DFT results

At the r2SCAN with HSE06 band edges level, a V_K center in monoclinic KZr(HPO4)(PO4) [P2/c, #13] (site 2e at 0 0.02 0.25, in the growth that favours it most) (remark: further charges may be stable) shows an energy of defect formation with the Fermi level at the gap centre of 0.08 eV. At the DFT-r2SCAN level, dilute-limit La incorporation in orthorhombic CaMg2Au [Cmcm, #63] (remark: it replaces Ca) shows a solution energy at the solubility limit of -0.01 eV and a change in volume on solute incorporation of 1.9 Å³ per solute atom. At the DFT-HSE06 level, a (010)-oriented surface of monoclinic Mg2HgTe3 [Cc, #9] (MgHgTe2-terminated, with Mg2Te2 beneath, from the bulk band edges) shows an electron affinity χ of 4.0 eV. According to r2SCAN+rVV10, a neutral V_Se center in monoclinic Sr2P2Se6 [P21/c, #14] (site 4e at 0.37 0.0 0.77, Se-rich) has an E_f (unrelaxed) of 1.48 eV and a change in net magnetic moment of 0.0 Bohr magnetons. At the PBE0 level, a Si_Hf-V_O pair in baddeleyite-type HfO2 shows a binding energy of the complex ((Si_Hf-V_O)^{+2} from Si_Hf^{0} + V_O^{+2}, positive means attraction) of 1.20 eV, a binding energy of the complex ((Si_Hf-V_O)^{0} from Si_Hf^{0} + V_O^{0}, positive means attraction) of 0.82 eV and a binding energy of the complex ((Si_Hf-V_O)^{-1} from Si_Hf^{-1} + V_O^{0}, positive means attraction) of 0.99 eV. According to DFT-r2SCAN, a (010)-oriented surface of triclinic GeAs2O7 [P-1, #2] (terminated by a half layer of Ge, with O beneath, from the bulk band edges) has an ionization potential of 9.1 eV. At the r2SCAN+U level, the (111) surface of Cs3Co(NO2)6 [Fm-3] (ending in half a plane of Cs over 3 O) shows an outward displacement of the outermost Cs atoms relative to the slab centre of -0.10 Å. At the r2SCAN with HSE06 band edges level, a V_Ca center in weberite Ca2Sb2O7 (site 4c at 0.25 0.25 0.25, in the growth that favours it most) shows an E_form at the VBM (q = +3) of 1.39 eV, an E_form at the VBM (q = -1) of 5.01 eV and an E_form at the VBM (q = -2) of 6.72 eV. At the r2SCAN with HSE06 band edges level, a Zn_Cu center in rhombohedral AgCu3O2 [R-3m, #166] (remark: further charges may be stable) shows a zero-phonon line (ZPL) for hole capture at q = 0 of 1.34 eV, a dFC (hole capture, initial charge state 0) of 0.12 eV, a mean phonon energy Eph for capture of a hole by the 0 charge state of 41 meV, a classical activation energy for non-radiative capture of a hole by the defect with charge 0 of 3.18 eV, an emission peak energy for radiative hole capture in charge state 0 of 1.22 eV and an emission bandwidth at 300 K for hole capture by a center of charge 0 of 0.20 eV. According to DFT-HSE06, a (101)-oriented surface of orthorhombic La3Gd5O12 [I212121, #24] (O-terminated, with GdO, La2O2, GdO, O and LaO2 beneath, from the bulk band edges) has an electron affinity χ of 0.2 eV. According to DFT-r2SCAN, a (110)-oriented surface of tetragonal Na4UO5 [I4/m, #87] (Na-terminated, with O beneath) has a direction-averaged surface stress (tensile positive) of 0.1 N/m. According to DFT-HSE06, a (110)-oriented surface of monoclinic NiP2O6 [C2/c, #15] (terminated by a half layer of Ni, with Ni and O beneath, from the bulk band edges) has an ionization potential of 8.5 eV.